Simulation summary

Al4CoIr2(0001) slab (R-3m, #166), film 6.6 angstroms in thickness; r2SCAN+rVV10; surface energy γ: 1.9 J m⁻²
I6Mg2V (C2/m, #12), atomically thin sheet, 1 ML; LDA; ionization potential (IP): 4.5 eV
RhPdGa (I4mm); r²SCAN; length of lattice vector a: 2.911 Å; unit-cell parameter c: 10.00 Å; theoretical density: 10.94 g/cm3; ⟨d_NN⟩: 2.549 Å; smallest interatomic separation: 2.522 Å
PtSiTi (Pnma, #62), neutral Pt vacancy defect, 24-atom cell, μ_i = μ_i(pure element); HSE06 (remark: doubtful: it includes the strain energy of another functional's geometry); ΔE_f: 3.4 eV
Al4CO4 (Cmc21), (010) surface, 8.6 Å film; HSE06@PBE; ionization potential (IP): 6.8 eV
La2ScFeO6 (P-1), neutral La vacancy, 30-atom cell; HSE06 (remark: not the ground state); largest local magnetic moment (spin contribution): 4.146 μ_B
BaCa4Zn (P4/mmm), (110) surface, 10.8 Å film; PBEsol (remark: doubtful); DOS within ~0.2 eV of E_F: 1.289 states/eV per atom
AlCl6Rh, Co-on-Rh substitution in a sheet, substituted fraction x = 1/4; PBEsol; substitutional energy: 0.2 eV
Ni3PdPtZr (R3m, #160); LDA; ΔH_f: -0.5 eV per atom
F2NiPd(11-20) slab (R-3m, #166), film 8.6 angstroms in thickness; HSE06 (remark: doubtful); computed energy band gap: 0.5 eV
Ba4GeSi (R-3m, #166); r²SCAN; ΔH_f: -0.5 eV per atom
B11 TiAu (P4/nmm), Re substituting for Au, 1 in 16; PBEsol; substitutional energy: 1.8 eV
AlCaNi, thin film exposing the (010) face, around 8 Å in thickness, indices relative to the ordered structure's axes, outermost Ni exchanged for Co; HSE06; DOS within ~0.2 eV of E_F: 0.552 states/eV per atom; spin polarization near the Fermi level: -10.61 %; largest local magnetic moment (spin contribution): 1.853 μ_B
Ga2Ta3Zr(110) slab (Fmm2, #42), film 6.7 angstroms in thickness; PBEsol; DOS within ~0.2 eV of E_F: 0.929 states/eV per atom
C6Hf7N2Ti (Cm, #8), B-on-N substitution (site 2 of 2), substituted fraction x = 1/4; HSE03; DOS within ~0.4 eV of E_F: 0.122 states/eV per atom
MgCd2Te3 (Cc); r²SCAN; atomic volume: 35 A^3/atom
gamma-Ti3O5 (C2/c), Pt substituting for Ti (site 2 of 2), 1 in 12; r²SCAN; DOS within ~0.4 eV of E_F: 0.474 states/eV per atom
Ir2Ni8Zn (C2/m, #12); r²SCAN; DOS within ~0.4 eV of E_F: 1.438 states/eV per atom
CdHg2Te5Zn2(100) slab (C2, #5), film 15.0 angstroms in thickness; AM05 (remark: doubtful: it includes the strain energy of another functional's geometry); surface energy γ: 0.5 J m⁻²
SrOs2O6 (P-31m), (10-11) surface, 6.8 Å film; HSE06; computed energy band gap: 0.7 eV
Ca4La(11-20) slab (R-3m, #166), film 7.6 angstroms in thickness; PET-OMat-S (machine-learned potential); surface energy γ: 0.5 J m⁻²
BaBr2HgO2Pb(010) slab (Cm, #8), film 10.3 angstroms in thickness; MS-PBEl; EA: 2.1 eV
AuCa2CuP2 (P-6m2, #187); PBEsol (remark: doubtful: the average over energy may be far from the value at the Fermi level itself, and can even change the other way); DOS within ~0.4 eV of E_F: 0.268 states/eV per atom
Rh9Ti2Zn (P4/mmm, #123); HISS; DOS within ~0.4 eV of E_F: 0.540 states/eV per atom
SrPdSb (I41md), neutral Sb vacancy, 30-atom cell; PBEsol; DOS within ~0.4 eV of E_F: 0.470 states/eV per atom
InSiTe3 (P-31m, #162), Pt-on-Si substitution, substituted fraction x = 1/6; LDA (remark: doubtful: it includes the strain energy of another functional's geometry); substitutional energy: 0.5 eV
Cu8Ti3 (C2/m); r²SCAN; ΔH_f: -0.1 eV per atom
MgHfPt2Sb2 (I-42d), (110) surface, 4.5 Å film; HISS; computed energy band gap: 0.6 eV
MnNi14V (P4/mmm, #123), neutral Mn-on-Ni antisite (site 2 of 5), cell size N_atoms = 32; PBEsol; DOS within ~0.4 eV of E_F: 1.380 states/eV per atom; spin polarization near the Fermi level: -14.96 %; total spin moment per cell: 16.98 μ_B; largest local magnetic moment (spin contribution): 3.208 μ_B
Sn3SeTe2 (P-3m1), (11-20) surface, 4.4 Å film; WC; computed E_g^dir: 1.235 eV
Sr4MgIn3 (R-3m); HSE06; ΔH_f: -0.4 eV per atom
CGeSi8 (R3m, #160); PET-MAD-S 1.6 (machine-learned potential); ΔH_f: 0.2 eV per atom